DFT results

When the reaction O-H* + Mo(NtBu)2(NMe2)2 → O-Mo(NtBu)(NHtBu)(NMe2)2* (Mo(NtBu)2(NMe2)2 = bis(tert-butylimido)bis(dimethylamido)molybdenum) on OH-terminated amorphous Ta$_{2}$O$_{5}$ (4.7 OH nm⁻²) (1.27 nm² periodic slab, gas held at 10 Pa) is calculated with transition-state theory on rev-vdW-DF2//r2SCAN+rVV10 (remark: this method missed its lab check on sticking probabilities; a lower, reacted state exists; crowded by its periodic images; one patch of a glass that a learned potential made; the product can fall back, so it assumes a further step that takes 1 s; the slab has a lower form; with estimated vibrations), the log10 of the net rate per site in s⁻¹ at 150 °C, ignoring competing reactions is 0.6, the log10 of the net rate per site in s⁻¹ at 250 °C, ignoring competing reactions is -2.8, the log10 of the net rate per site in s⁻¹ at 350 °C, ignoring competing reactions is -5.2 and the log10 of the net rate per site in s⁻¹ at 450 °C, ignoring competing reactions is -7.0.
When the reaction N-H* + WCl5 → N-WCl4* + HCl at a full inhibitor layer of acetylacetone (enol) (bound by Hacac + NH2* → C5H7O2* + NH3; 3.4 per nm²) on amorphous Si$_{3}$N$_{4}$ with 4.3×10¹⁴ cm⁻² NH$_{2}$ and 4.3×10¹⁴ cm⁻² NH (1.16 nm² periodic slab, gas held at 10 Pa) is calculated with transition-state theory on rev-vdW-DF2//r2SCAN+rVV10 (remark: not checked against measurements; a structure isn't fully relaxed; from a constrained structure, not a true saddle; its edge-sharing tetrahedra may be unusually reactive; one patch of a glass that a learned potential made; other bonds change too; the final products' energy is unknown; the slab has a lower form; with estimated vibrations), the log10 of the net rate per site in s⁻¹ at 250 °C, ignoring competing reactions is -30.1, the log10 of the net rate per site in s⁻¹ at 400 °C, ignoring competing reactions is -23.6 and the log10 of the net rate per site in s⁻¹ at 550 °C, ignoring competing reactions is -19.6.
When the reaction O-[C3H9Si]* + TaCl5 → O-TaCl4* + [C3H9Si]Cl at a full inhibitor layer of (dimethylamino)trimethylsilane (bound by SiMe3(NMe2) + H* → SiC3H9* + C2H7N; 0.7 per nm²) on methylated amorphous SiO$_{2}$ with 2.8 × 10¹⁴ Si-CH$_{3}$/cm² and 1.4 × 10¹⁴ OH/cm² (SiOCH model) (1.45 nm² periodic slab, gas held at 10 Pa) is calculated with transition-state theory on r2SCAN+rVV10 (remark: not checked against measurements; one patch of a glass that a learned potential made; the slab may have a lower form; with estimated vibrations), the log10 of the net rate per site in s⁻¹ at 250 °C, ignoring competing reactions is -12.4, the log10 of the net rate per site in s⁻¹ at 400 °C, ignoring competing reactions is -9.8 and the log10 of the net rate per site in s⁻¹ at 550 °C, ignoring competing reactions is -8.1.
We ran transition-state theory on optB88-vdW//r2SCAN+rVV10 on the reaction [C2H5O]* + MoO2Cl2 → Cl* + [C2H5O]MoO2Cl* at a full inhibitor layer of ethanol (bound by EtOH → C2H5O* + ½ H2; 5.9 per nm²) on pristine Mo(110) (1.54 nm² periodic slab, gas held at 10 Pa) (remark: not checked against measurements; from a constrained structure, not a true saddle; other bonds change too; the adsorbed precursor is ionized, so this holds only at about one per cell; the separated products may be too high; the top may be a constrained point on the way into the layer; with estimated vibrations) and found that its log10 of the net rate per site in s⁻¹ at 250 °C, ignoring competing reactions is 4.0, its log10 of the net rate per site in s⁻¹ at 400 °C, ignoring competing reactions is 3.3 and its log10 of the net rate per site in s⁻¹ at 550 °C, ignoring competing reactions is 2.6.
We ran transition-state theory on r2SCAN+rVV10 on the reaction MoO2Cl2 → MoO2Cl* + Cl* at a full inhibitor layer of (dimethylamino)trimethylsilane (bound by SiMe3(NMe2) → SiC3H9* + C2H6N*; 1.3 per nm²), less one molecule per cell, on bare C54-TiSi$_{2}$(001) slab (1.57 nm² periodic slab, gas held at 10 Pa) (remark: not checked against measurements; the product can fall back, so it assumes a further step that takes 1 s; the slab has a lower form; with estimated vibrations) and found that its log10 of the net rate per site in s⁻¹ at 250 °C, ignoring competing reactions is -3.7, its log10 of the net rate per site in s⁻¹ at 400 °C, ignoring competing reactions is -2.9 and its log10 of the net rate per site in s⁻¹ at 550 °C, ignoring competing reactions is -2.4.
We ran transition-state theory on rev-vdW-DF2//r2SCAN+rVV10 on the reaction HfCp(NMe2)3 → C11H22HfN3* + H* (by C-H scission; HfCp(NMe2)3 = (cyclopentadienyl)tris(dimethylamido)hafnium) at a full inhibitor layer of butylphosphonic acid (bound by BuPO3H2 → PC4H10O3* + ½ H2; 5.4 per nm²) on pristine Cu(111) (1.48 nm² periodic slab, gas held at 10 Pa) (remark: not checked against measurements; a surface atom is drawn up, over an unknown barrier; from a constrained structure, not a true saddle; the final products' energy is unknown; the inhibitors move aside, over an unknown barrier; with estimated vibrations) and found that its log10 of the net rate per site in s⁻¹ at 150 °C, ignoring competing reactions is -42.1, its log10 of the net rate per site in s⁻¹ at 250 °C, ignoring competing reactions is -34.6 and its log10 of the net rate per site in s⁻¹ at 350 °C, ignoring competing reactions is -29.4.
We ran transition-state theory on rev-vdW-DF2//r2SCAN+rVV10 on the reaction O-H* + Ru(tmm)(CO)3 → O-Ru(CO)3(tmm·H)* (Ru(tmm)(CO)3 = tricarbonyl(trimethylenemethane)ruthenium) at a full inhibitor layer of 3-hexyne (bound by hexyne + H* → C6H11*; 2.5 per nm²), less one molecule per cell, on OH-terminated amorphous HfO$_{2}$ (6.7 OH nm⁻²) (1.19 nm² periodic slab, gas held at 10 Pa) (remark: not checked against measurements; from a constrained structure, not a true saddle; one patch of a glass that a learned potential made; the product can fall back, so it assumes a further step that takes 1 s; the true top may be higher; with estimated vibrations) and found that its log10 of the net rate per site in s⁻¹ at 150 °C, ignoring competing reactions is -15.1, its log10 of the net rate per site in s⁻¹ at 250 °C, ignoring competing reactions is -15.0 and its log10 of the net rate per site in s⁻¹ at 350 °C, ignoring competing reactions is -14.9.
We ran transition-state theory on rev-vdW-DF2//r2SCAN+rVV10 on the reaction C2H3O2* + H2 → AcOH + H* at a full inhibitor layer of acetic acid (bound by AcOH + OH* → C2H3O2* + H2O; 4.5 per nm²) on hydroxylated m-ZrO$_{2}$($\bar{1}$11) slab carrying 4.5 bridging OH per nm² (1.33 nm² periodic slab, gas held at 10 Pa) (remark: r2SCAN+rVV10 missed its lab check on layers' densities and losses; an unconfirmed saddle; the loss may only thin the layer; with estimated vibrations) and found that its log10 of the net rate per site in s⁻¹ at 150 °C, ignoring competing reactions is -18.0, its log10 of the net rate per site in s⁻¹ at 250 °C, ignoring competing reactions is -13.1, its log10 of the net rate per site in s⁻¹ at 350 °C, ignoring competing reactions is -9.8 and its log10 of the net rate per site in s⁻¹ at 450 °C, ignoring competing reactions is -7.4.
When the reaction WF6 → WF5* + F* at a full inhibitor layer of bis(dimethylamino)dimethylsilane (bound by SiMe2(NMe2)2 + H* → SiC4H12N* + C2H7N; 1.8 per nm²), less one molecule per cell, on OH-terminated amorphous Al$_{2}$O$_{3}$ (7.2 OH nm⁻²) (1.11 nm² periodic slab, gas held at 10 Pa) is calculated with transition-state theory on rev-vdW-DF2//r2SCAN+rVV10 (remark: not checked against measurements; from a constrained structure, not a true saddle; one patch of a glass that a learned potential made; other bonds change too; the product can fall back, so it assumes a further step that takes 1 s; the slab has a lower form; the top may be a constrained point on the way into the layer; with estimated vibrations), the log10 of the net rate per site in s⁻¹ at 250 °C, ignoring competing reactions is -0.2, the log10 of the net rate per site in s⁻¹ at 400 °C, ignoring competing reactions is -1.4 and the log10 of the net rate per site in s⁻¹ at 550 °C, ignoring competing reactions is -3.5.
When the reaction HfCp(NMe2)3 → C11H22HfN3* + H* (by C-H scission; HfCp(NMe2)3 = (cyclopentadienyl)tris(dimethylamido)hafnium) at a full inhibitor layer of 1,2,4-triazole (bound by triazole → C2H3N3*; 3.8 per nm²) on pristine Ru(0001) (1.57 nm² periodic slab, gas held at 10 Pa) is calculated with transition-state theory on optB88-vdW//r2SCAN+rVV10 (remark: not checked against measurements; assumes that the H is carried off; with estimated vibrations), the log10 of the net rate per site in s⁻¹ at 150 °C, ignoring competing reactions is -7.8, the log10 of the net rate per site in s⁻¹ at 250 °C, ignoring competing reactions is -7.7 and the log10 of the net rate per site in s⁻¹ at 350 °C, ignoring competing reactions is -7.5.
When the reaction Mo(NtBu)2(NMe2)2 → C12H29MoN4* + H* (by C-H scission, with the H going to the surface's N; Mo(NtBu)2(NMe2)2 = bis(tert-butylimido)bis(dimethylamido)molybdenum) on clean TiN(100) (1.78 nm² periodic slab, gas held at 10 Pa) is calculated with transition-state theory on r2SCAN+rVV10 (remark: this method missed its lab check on sticking probabilities; other bonds change too; the product can fall back, so it assumes a further step that takes 1 s; the product is barely a minimum; with estimated vibrations), the log10 of the net rate per site in s⁻¹ at 150 °C, ignoring competing reactions is -19.9, the log10 of the net rate per site in s⁻¹ at 250 °C, ignoring competing reactions is -15.8, the log10 of the net rate per site in s⁻¹ at 350 °C, ignoring competing reactions is -13.0 and the log10 of the net rate per site in s⁻¹ at 450 °C, ignoring competing reactions is -10.9.
We ran transition-state theory on r2SCAN+rVV10 on the reaction Ru(C6H6)(chd) → C12H13Ru* + H* (by C-H scission; Ru(C6H6)(chd) = (benzene)(1,3-cyclohexadiene)ruthenium) on pristine W(110) (1.13 nm² periodic slab, gas held at 10 Pa) (remark: this method missed its lab check on sticking probabilities; crowded by its periodic images; the adsorbed molecule has a nearly broken bond) and found that its log10 of the net rate per site in s⁻¹ at 150 °C, ignoring competing reactions is 0.4, its log10 of the net rate per site in s⁻¹ at 250 °C, ignoring competing reactions is 2.8, its log10 of the net rate per site in s⁻¹ at 350 °C, ignoring competing reactions is 3.9 and its log10 of the net rate per site in s⁻¹ at 450 °C, ignoring competing reactions is 4.1.
We ran transition-state theory on optB88-vdW//r2SCAN+rVV10 on the reaction PH3 → PH2* + H* (opening one of the surface's Si-Si bonds) on H-passivated Si(110) with a single H bonded to every outermost Si atom (1.25 nm² periodic slab, gas held at 10 Pa) (remark: r2SCAN+rVV10 missed its lab check on sticking probabilities; the product can fall back, so it assumes a further step that takes 1 s) and found that its log10 of the net rate per site in s⁻¹ at 150 °C, ignoring competing reactions is -18.4, its log10 of the net rate per site in s⁻¹ at 250 °C, ignoring competing reactions is -14.5, its log10 of the net rate per site in s⁻¹ at 350 °C, ignoring competing reactions is -12.8 and its log10 of the net rate per site in s⁻¹ at 450 °C, ignoring competing reactions is -12.5.
We ran transition-state theory on rev-vdW-DF2//r2SCAN+rVV10 on the reaction RuCpEt(CO)2 → Ru(C5H5)Et(CO)* + CO (RuCpEt(CO)2 = dicarbonyl(cyclopentadienyl)(ethyl)ruthenium) on NH$_{2}$/NH$_{3}$-terminated AlN(0001), with NH$_{2}$ on 3/4 and NH$_{3}$ on 1/4 of the topmost Al atoms (1.00 nm² periodic slab, gas held at 10 Pa) (remark: this method missed its lab check on sticking probabilities; a lower path may exist; the polar slab has an unscreened field) and found that its log10 of the net rate per site in s⁻¹ at 150 °C, ignoring competing reactions is -20.4, its log10 of the net rate per site in s⁻¹ at 250 °C, ignoring competing reactions is -16.5, its log10 of the net rate per site in s⁻¹ at 350 °C, ignoring competing reactions is -13.9 and its log10 of the net rate per site in s⁻¹ at 450 °C, ignoring competing reactions is -11.9.
We ran transition-state theory on r2SCAN+rVV10 on the reaction Hf(NMe2)4 → C8H23HfN4* + H* (by C-H scission; Hf(NMe2)4 = tetrakis(dimethylamido)hafnium) at a full inhibitor layer of acetylacetone (enol) (bound by Hacac → C5H7O2* + ½ H2; 2.4 per nm²) on pristine Pt(111) (1.67 nm² periodic slab, gas held at 10 Pa) (remark: not checked against measurements; assumes that the H is carried off; with estimated vibrations) and found that its log10 of the net rate per site in s⁻¹ at 150 °C, ignoring competing reactions is -1.5, its log10 of the net rate per site in s⁻¹ at 250 °C, ignoring competing reactions is -2.4 and its log10 of the net rate per site in s⁻¹ at 350 °C, ignoring competing reactions is -2.9.